With DFT-r2SCAN, we obtain for the (101) surface plane of NiErSi (Pnma) (spin-unpolarized) a work function of 2.95 eV.

With DFT-r2SCAN, we obtain for the (170) surface plane of Zn$_{3}$Ni$_{2}$Y$_{4}$ (Cmmm) (spin-unpolarized) a work function of 3.60 eV.

Calculations on the (201) surface plane of Rh$_{5}$V$_{2}$Si (Pbam) with DFT-r2SCAN yield a work function of 4.87 eV.

Calculations on the (010) surface plane of Cu$_{3}$BiS$_{4}$ (Pmn2$_{1}$) with DFT-r2SCAN yield a work function of 4.85 eV.

With DFT-r2SCAN, we obtain for the (201) surface plane of Co$_{5}$B$_{16}$ (Pmma) (spin-unpolarized) a work function of 4.92 eV.

With DFT-r2SCAN, we obtain for the (100) surface plane of NiGdSi$_{2}$ (Cmcm) a work function of 4.20 eV.

With DFT-PBEsol, we obtain for the (20-21) surface plane of AlNb$_{4}$C$_{2}$ (P6$_{3}$/mmc) a work function of 4.15 eV.

With DFT-r2SCAN, we obtain for the (010) surface of Pd9Si2 (Pnma) a work function of 4.64 eV.

Calculations on the (001) surface of HfTiZnN (Cmcm) with DFT-r2SCAN yield a work function of 3.64 eV.

With DFT-r2SCAN, we obtain for the (100) surface plane of NbSe$_{4}$ (P4/mcc) a work function of 5.43 eV.

Calculations on the (010) surface plane of molybdenum diphosphide (Cmc2$_{1}$) with DFT-r2SCAN yield a work function of 4.89 eV.

Calculations on the (11-20) surface plane of NiFe$_{3}$Si (R3m) with DFT-r2SCAN yield a work function of 4.77 eV.

With DFT-r2SCAN, we obtain for the (101) surface plane of Ti$_{2}$Ge$_{3}$ (Cmce) a work function of 4.45 eV.

With DFT-r2SCAN, we obtain for the (100) surface plane of Ni$_{3}$Sr$_{4}$C$_{5}$ (C2/m) (spin-unpolarized) a work function of 2.54 eV.

Calculations on the (11-23) surface plane of Pb$_{3}$Ir$_{2}$ (R-3c) with DFT-r2SCAN yield a work function of 4.01 eV.

Calculations on the (111) surface plane of Pt$_{4}$CaSi$_{2}$ (P4$_{2}$/mnm) with DFT-r2SCAN yield a work function of 4.17 eV.

With DFT-r2SCAN, we obtain for the (221) surface plane of PtTi$_{6}$Sb (Pm-3) a work function of 3.53 eV.

Calculations on the (100) surface plane of AlGa$_{2}$Mn$_{3}$ (Cmmm) with DFT-r2SCAN yield a work function of 4.47 eV.

With DFT-r2SCAN, we obtain for the (101) surface plane of NiRe (P4/mmm) a work function of 5.30 eV.

Calculations on the (112) surface of Ni3Zn (I4/mmm) with DFT-r2SCAN yield a work function of 4.86 eV.

Calculations on the (104) surface of Ti5Fe3 (P4/mmm) with DFT-r2SCAN yield a work function of 4.44 eV.

With DFT-r2SCAN, we obtain for the (130) surface plane of NbTi$_{2}$Si (Cmcm) a work function of 4.32 eV.

With DFT-r2SCAN, we obtain for the (210) surface of ZrP2 (Pnma) a work function of 4.11 eV.

With DFT-r2SCAN, we obtain for the (041) surface of CaNi3Zn2 (Cmmm) (no spin) a work function of 3.60 eV.

Calculations on the (11-20) surface plane of Co$_{4}$FePr (P-6m2) with DFT-r2SCAN yield a work function of 3.80 eV.

Calculations on the (10-1) surface of MnFeGe2 (P21) with DFT-r2SCAN yield a work function of 4.66 eV.

Calculations on the (210) surface of Fe4Ni (I4/m) with DFT-r2SCAN yield a work function of 4.54 eV.

Calculations on the (111) surface plane of Tc$_{4}$Zr$_{3}$U (Pmmm) with DFT-r2SCAN yield a work function of 3.68 eV.

With DFT-PBEsol, we obtain for the (221) surface plane of A15 GaNb$_{3}$ a work function of 3.97 eV.

Calculations on the (110) surface plane of L21 AlMnCu$_{2}$ with DFT-r2SCAN yield a work function of 4.53 eV.

With DFT-r2SCAN, we obtain for the (10-10) surface of TiVGaN (P63mc) a work function of 3.83 eV.

Calculations on the (201) surface plane of Al$_{2}$Ta$_{3}$Si$_{4}$ (C2) with DFT-r2SCAN yield a work function of 4.37 eV.